Calculated properties

Crystal, Space group, Case, Method, Result
AlSb, "P6_3/mmc, #194", "+2% (0001) biaxial strain, out-of-plane dimension fixed", rMS-RPBEl, electronic density of states near the Fermi level (within about 0.2 eV) 0.381 states/eV per atom; average vF 8.348 10⁵ m/s; mean in-plane stress σ∥ (positive = tensile) 2.513 GPa
Ni5Pd, "Cmmm, #65", -, DFT-r2SCAN, electronic density of states near the Fermi level (within about 0.2 eV) 1.252 states/eV per atom; spin polarization near the Fermi level -76.76 %; maximum spin magnetic moment on a single atom 0.841 Bohr magnetons
AgPdRhZr, "Pmmm, #47", -, LDA (VWN), electronic density of states near the Fermi level (within about 0.2 eV) 0.204 states/eV per atom; average vF 4.047 10⁵ m/s
InAu4Sc, "Cmmm, #65", -, r²SCAN+SOC, electronic density of states near the Fermi level (within about 0.2 eV) 0.327 states/eV per atom